Calculated properties

Within HSE06, Mo-site Pt in free-standing 2H-MoSe$_{2}$ single layer (remark: the spin is unsure; may be a broken-symmetry spin state; such sites, shapes and spins missed their lab check) is found to have a total spin magnetization for charge state 0 of 0.0 μB.
Within HSE06, an O vacancy with added N near the interface of amorphous HfO2 on amorphous In3GaZn2O8 (6.4 Å into the amorphous In3GaZn2O8 from interface 1) (remark: one site in one model) is found to have a M$_{tot}$ (spin) for charge state 0 of 1 μB, a d$_{min}$ of the N atom (bond to Ga, q = 0) of 1.881 angstrom, an IAO atomic charge of N for the defect in charge state 0 of -0.70 e and a Hirshfeld spin moment of the N atom carrying the most spin, charge state 0 of 0.76 μB.
Within HSE06, C interstitial within a freestanding 2H-MoTe$_{2}$ monolayer (remark: may be a broken-symmetry spin state; such sites, shapes and spins missed their lab check) is found to have a total spin magnetization for charge state -1 of 1 μB and a total spin magnetization for charge state -2 of 0.0 μB.
a C dangling bond (backed by three C, a C on a Si site of the top layer) with N in place of the C near the interface of SiO2 on the polar faces of 4H-SiC (model 4) (1.1 Å into the 4H-SiC from interface 1, the Si face, (0001), of 4H-SiC against SiO2) was studied in HSE06 (remark: one site in one model), where its M$_{tot}$ (spin) for charge state +2 equals 0.00 μB, its d$_{min}$ of the N atom (bond to C, q = +2) equals 1.456 angstrom and its IAO atomic charge of N for the defect in charge state +2 equals 0.12 e.
Within HSE06, missing O atom with F added, near the boundary of amorphous Al$_{2}$O$_{3}$ on amorphous InGaZnO$_{4}$ (in the amorphous InGaZnO$_{4}$, 1.5 Å away from interface 1) (remark: one site in one model) is found to have a M$_{tot}$ (spin) for charge state +1 of 0.00 μB, a d$_{min}$ of the F atom (bond to Ga, q = +1) of 1.91 angstrom and an IAO atomic charge of F for the defect in charge state +1 of -0.51 e.
Within HSE06, interstitial H near the interface of SiO2 on the polar faces of GaN (4.8 Å into the GaN from interface 2, the N face, (000-1), of GaN against SiO2, bonded to 1 N at charge +1, bonded to 3 Ga at charge -1) (remark: one site in one model) is found to have a M$_{tot}$ (spin) for charge state 0 of 1 μB, an IAO atomic charge of H for the defect in charge state 0 of 0.05 e and a Hirshfeld spin moment of the H atom carrying the most spin, charge state 0 of 0.35 μB.
a vacant N site near the interface of SiO$_{2}$ on Si$_{3}$N$_{4}$ (within a-Si$_{3}$N$_{4}$, 5.0 Å beyond interface 2, first shell of 3 Si) was studied in HSE06 (remark: one site in one model), where its M$_{tot}$ (spin) for charge state -1 equals 0.00 μB and its shortest Si–Si internuclear distance across the vacancy with defect charge q = -1 equals 2.40 angstrom.
Within HSE06, missing O atom near the interface of a SiO$_{2}$ film on Si(110) (within a-SiO$_{2}$, 0.6 Å beyond interface 2, first shell of 2 Si) (remark: one site in one model) is found to have a M$_{tot}$ (spin) for charge state +1 of 1 μB, a shortest Si–Si internuclear distance across the vacancy with defect charge q = +1 of 4.36 angstrom and a Hirshfeld spin moment of the Si atom carrying the most spin, charge state +1 of 0.55 μB.
Within HSE06, interstitial H near the interface of amorphous SiO2 on amorphous InGaZnO4 (model 2) (0.8 Å into the amorphous InGaZnO4 from interface 2, bonded to 1 O at charge +1, bonded to 1 Ga + 1 In at charge -1) (remark: one site in one model; its depth differs with its charge) is found to have a M$_{tot}$ (spin) for charge state -1 of 0.00 μB, a d$_{min}$ of the H atom (bond to In, q = -1) of 1.805 angstrom and an IAO atomic charge of H for the defect in charge state -1 of -0.23 e.
a-Al$_{2}$O$_{3}$/a-SiO$_{2}$ interface with a nearby oxygen vacancy (within a-SiO$_{2}$, 3.0 Å beyond interface 2, first shell of 2 Si) was studied in HSE06 (remark: one site in one model), where its M$_{tot}$ (spin) for charge state 0 equals 0.00 μB and its shortest Si–Si internuclear distance across the vacancy with defect charge q = 0 equals 2.50 angstrom.
Within HSE06, H_i near the a-Al$_{2}$O$_{3}$/bixbyite In$_{2}$O$_{3}$(001) interface (7.3 Å into the bixbyite In2O3 from interface 1, bonded to 1 O at charge +1, bonded to 2 In at charge -1) (remark: one site in one model; its depth differs with its charge) is found to have a M$_{tot}$ (spin) for charge state +1 of 0.00 μB, a d$_{min}$ of the H atom (bond to O, q = +1) of 0.988 angstrom and an IAO atomic charge of H for the defect in charge state +1 of 0.37 e.
Within HSE06, adsorbed In atom (In_ad) on free-standing monolayer 1T-PtSe$_{2}$ (remark: the spin is unsure; such sites, shapes and spins missed their lab check) is found to have a total spin magnetization for charge state -1 of 2 μB.
Within HSE06, C_In point defect in suspended monolayer InSe (remark: such sites, shapes and spins missed their lab check) is found to have a total spin magnetization for charge state -1 of 0.0 μB, a d$_{NN}$(C–Se), q = -1 of 2.00 angstrom and a net Bader charge of C in the -1 charge state of -0.85 e.
Within HSE06, an O vacancy with added H near the interface of amorphous HfO2 on amorphous InGaZnO4 (1.9 Å into the amorphous HfO2 from interface 1) (remark: one site in one model) is found to have a M$_{tot}$ (spin) for charge state +1 of 0.00 μB, a d$_{min}$ of the H atom (bond to Zn, q = +1) of 1.722 angstrom and an IAO atomic charge of H for the defect in charge state +1 of -0.42 e.
Within RPBE-D3(0) on r2SCAN+rVV10 geometries, one Cl atom on free-standing pristine monolayer h-BN (at the transition state for passing through) (remark: bonds of the sheet break open) is found to have a M$_{tot}$ (spin) of 1 μB.
Within HSE06, substitutional hafnium (Hf_In) with additional hydrogen near the a-Al$_{2}$O$_{3}$/a-In$_{3}$GaZn$_{2}$O$_{8}$ heterointerface (in the amorphous In$_{3}$GaZn$_{2}$O$_{8}$, 2.4 Å away from interface 1) (remark: one site in one model) is found to have a M$_{tot}$ (spin) for charge state +2 of 0.00 μB.
Within HSE06, a near-interface interstitial H atom in the Al$_{2}$O$_{3}$-on-GaN(0001) stack (in a-Al$_{2}$O$_{3}$, 3.7 Å from interface 1 with the Ga face (0001) of GaN, relaxed with 1 O bond(s) at charge +1 and 2 Al bond(s) at charge -1) (remark: one site in one model) is found to have a M$_{tot}$ (spin) for charge state 0 of 1 μB, a d$_{min}$ of the H atom (bond to Al, q = 0) of 1.935 angstrom, an IAO atomic charge of H for the defect in charge state 0 of 0.01 e and a Hirshfeld spin moment of the H atom carrying the most spin, charge state 0 of 0.30 μB.
Within HSE06, interstitial-type H defect near the boundary of non-crystalline Al$_{2}$O$_{3}$ on non-crystalline InGaZn$_{4}$O$_{7}$ (z = 1.2 Å into a-InGaZn$_{4}$O$_{7}$ (z = 0 at interface 1), nearest bonded atoms 1 O at q = +1 and 1 In at q = -1) (remark: one site in one model; its depth differs with its charge) is found to have a M$_{tot}$ (spin) for charge state +1 of 0.00 μB, a d$_{min}$ of the H atom (bond to O, q = +1) of 0.971 angstrom and an IAO atomic charge of H for the defect in charge state +1 of 0.38 e.
substitutional nitrogen (N_O) with additional hydrogen near the a-HfO$_{2}$/a-InGa$_{3}$Zn$_{2}$O$_{8}$ heterointerface (in the amorphous InGa$_{3}$Zn$_{2}$O$_{8}$, 6.4 Å away from interface 1) was studied in HSE06 (remark: one site in one model; its depth differs with its charge), where its M$_{tot}$ (spin) for charge state +2 equals 0.00 μB.
Within HSE06, S-site Fe in free-standing 2H-MoS$_{2}$ single layer (remark: such sites, shapes and spins missed their lab check) is found to have a total spin magnetization for charge state +1 of 3 μB, a d$_{NN}$(Fe–Mo), q = +1 of 2.63 angstrom, a net Bader charge of Fe in the +1 charge state of 0.53 e, a d$_{NN}$(Fe–Mo), q = 0 of 2.60 angstrom, a net Bader charge of Fe in the 0 charge state of 0.54 e and a total spin magnetization for charge state -1 of 5 μB.
Within HSE06, a Ge dangling bond (Ge_3≡Ge•) with added F near the Al$_{2}$O$_{3}$/Ge(001) interface (0.3 Å deep in Ge, interface 1, top Al$_{2}$O$_{3}$/Ge(001) interface) (remark: one site in one model; the passivant also bonds to other atoms) is found to have a M$_{tot}$ (spin) for charge state 0 of 0.00 μB, a d$_{min}$ of the F atom (bond to Al, q = 0) of 1.919 angstrom and an IAO atomic charge of F for the defect in charge state 0 of -0.53 e.
Mn interstitial within a freestanding 2H-WS$_{2}$ monolayer was studied in HSE06 (remark: the same atoms are lower as another defect; may be a broken-symmetry spin state; such sites, shapes and spins missed their lab check), where its total spin magnetization for charge state 0 equals 1 μB, its total spin magnetization for charge state -1 equals 2 μB and its total spin magnetization for charge state -2 equals 1 μB.
a threefold-coordinated Ga atom with one dangling bond and three As neighbours, near the interface between HfO$_{2}$ and GaAs(110) (depth 0.9 Å in GaAs, interface 2 = lower (110) GaAs face meeting HfO$_{2}$) was studied in HSE06 (remark: one site in one model), where its M$_{tot}$ (spin) for charge state +1 equals 0.00 μB, its d$_{min}$ of the Ga atom (bond to As, q = +1) equals 2.415 angstrom and its IAO atomic charge of Ga for the defect in charge state +1 equals 0.27 e.
lanthanum interstitial in amorphous hydrogenated silicon, 10 at.% hydrogen (total charge +1, sample mean over the set of cells) was studied in r²SCAN (remark: a learned potential made the glass), where its total magnetisation at the starting point of the migration path equals 0 μB, its d$_{NN}$(La) in the initial state of migration equals 2.74 angstrom and its strain energy of the glass in the initial state of migration equals 0.82 eV.